DFT results

Task: estimate the DFT-HSE06 result for Ga2B2As3Sb [P3m1] (+2% biaxial strain in the (10-10) plane).
Answer: DOS within ~0.2 eV of E_F 0.119 states/eV per atom, strain energy E_s 6.991 meV per atom and mean biaxial stress (tension positive) 3.394 GPa

Task: estimate the MS-B86bl result for tetragonal Ca5Au4Tl intermetallic [P4/mmm].
Answer: DOS within ~0.2 eV of E_F 0.617 states/eV per atom

Task: estimate the DFT (LDA) result for tetragonal Hf4CuAl intermetallic [P4/mmm] (on the lattice of Ti4CuAl).
Answer: DOS within ~0.2 eV of E_F 0.667 states/eV per atom

Task: estimate the optPBE-vdW result for Sr3Cu2O5 [Cmmm].
Answer: DOS within ~0.2 eV of E_F 0.225 states/eV per atom

Task: estimate the DFT-PBEsol result for CoCuAl2 [P4/mmm].
Answer: DOS within ~0.2 eV of E_F 0.439 states/eV per atom, average Fermi velocity 4.996 10⁵ m/s, spin polarization near the Fermi level 2.61 % and largest local spin magnetic moment μ_spin 0.382 Bohr magnetons

Task: estimate the DFT-PBEsol result for tetragonal neptunium iron silicide NpFe2Si2 [I4/mmm] (+4.5% biaxial strain in the (001) plane, other dimensions held).
Answer: DOS within ~0.2 eV of E_F 2.187 states/eV per atom, spin polarization near the Fermi level 72.52 %, largest local spin magnetic moment μ_spin 3.299 Bohr magnetons, strain energy E_s 65.37 meV per atom and mean biaxial stress (tension positive) 15.06 GPa

Task: estimate the DFT-PBEsol result for rhombohedral tungsten carbide W4C3 [R-3m] (on the lattice of V4C3).
Answer: DOS within ~0.2 eV of E_F 0.399 states/eV per atom, polycrystalline shear modulus in the Voigt-Reuss-Hill approximation 251.7 GPa, E_Hill 672.4 GPa, elastic stiffness c11 996.2 GPa, elastic stiffness c12 439.9 GPa and elastic stiffness c13 582.6 GPa

Q: What does DFT-HSE06 give for TiRh4Zn2Ge [P4/mmm] (+2% biaxial strain in the (001) plane, other dimensions held)?
A: The DOS within ~0.2 eV of E_F is 0.234 states/eV per atom, the strain energy E_s is 15.34 meV per atom and the mean biaxial stress (tension positive) is 8.590 GPa.

Q: What does DFT-PBEsol give for tetragonal lanthanum yttrium bismuth oxide LaYBiO2 [P4/mmm]?
A: The DOS within ~0.2 eV of E_F is 0.136 states/eV per atom.

Q: What does BEEF-vdW give for Y4AgAl3 [Pmm2]?
A: The DOS within ~0.2 eV of E_F is 1.016 states/eV per atom.

Q: What does MS-B86bl give for tetragonal BaIr2BAs [I4mm]?
A: The DOS within ~0.2 eV of E_F is 0.277 states/eV per atom.

Q: What does DFT-PBEsol give for Ni3Sn [Fm-3m] (at 4 GPa)?
A: The DOS within ~0.2 eV of E_F is 0.670 states/eV per atom and the average Fermi velocity is 4.825 10⁵ m/s.

Q: What does mBEEF give for monoclinic yttrium gallium lead germanide Y3Ga2PbGe [Cm]?
A: The DOS within ~0.2 eV of E_F is 0.562 states/eV per atom.

Q: What does BLYP give for Hf3Ni [Cmcm]?
A: The DOS within ~0.2 eV of E_F is 1.161 states/eV per atom.

Task: estimate the r²SCAN+D3(BJ) result for monoclinic W2VS3Se3 [Cm] (-3% biaxial strain in the (100) plane).
Answer: DOS within ~0.2 eV of E_F 0.383 states/eV per atom, strain energy E_s 16.63 meV per atom and mean biaxial stress (tension positive) -4.792 GPa

Task: estimate the DFT-r2SCAN result for trigonal nickel ruthenium fluoride NiRuF6 [P312] (-3% uniaxial strain along [1-100]).
Answer: DOS within ~0.2 eV of E_F 0.618 states/eV per atom, spin polarization near the Fermi level -100 %, largest local spin magnetic moment μ_spin 1.769 Bohr magnetons and uniaxial stress σ (positive in tension) -2.600 GPa

Task: estimate the MGGAC result for AlGa [Amm2].
Answer: DOS within ~0.2 eV of E_F 0.320 states/eV per atom

Q: What does DFT-r2SCAN give for YMnCuAs2 [I-4m2] (on the lattice of YMnCuP2) (remark: doubtful: it relaxed to a cell whose proportions differ from the given one's by over 8%)?
A: The DOS within ~0.2 eV of E_F is 0.536 states/eV per atom, the spin polarization near the Fermi level is -35.67 % and the largest local spin magnetic moment μ_spin is 3.425 Bohr magnetons.

Q: What does DFT-PBEsol give for tetragonal Au2CuGa intermetallic [P4/mmm]?
A: The DOS within ~0.2 eV of E_F is 0.287 states/eV per atom, the average Fermi velocity is 10.71 10⁵ m/s, the polycrystalline shear modulus in the Voigt-Reuss-Hill approximation is 22.56 GPa, the E_Hill is 64.46 GPa, the elastic stiffness c11 is 200.8 GPa and the elastic stiffness c12 is 104.5 GPa.

Q: What does DFT-PBEsol give for Nb5MnPt4 [P4/mmm] (remark: doubtful)?
A: The DOS within ~0.2 eV of E_F is 0.905 states/eV per atom.

Task: estimate the vdW-DF3-opt2 result for trigonal lead cadmium tin telluride PbCdSnTe3 [P3m1] (+2.4% biaxial strain in the (0001) plane).
Answer: DOS within ~0.2 eV of E_F 0.058 states/eV per atom, strain energy E_s 5.546 meV per atom and mean biaxial stress (tension positive) 1.336 GPa

Q: What does DFT-r2SCAN give for rhombohedral Al5N3PAs [R3m] (at 10 GPa) (remark: doubtful: the cell's symmetry or starting geometry may have kept it from a lower structure)?
A: The DOS within ~0.2 eV of E_F is 0.121 states/eV per atom.

Q: What does DFT (LDA) give for rhombohedral Pt2Sn5 intermetallic [R-3m]?
A: The DOS within ~0.2 eV of E_F is 0.376 states/eV per atom.

Q: What does BEEF-vdW give for orthorhombic Al2NAs [Pmma]?
A: The DOS within ~0.2 eV of E_F is 0.020 states/eV per atom.